DFT results

When Y3In4Al2 in C2/m is calculated with PBEsol, the enthalpy of formation is -0.49 eV/atom.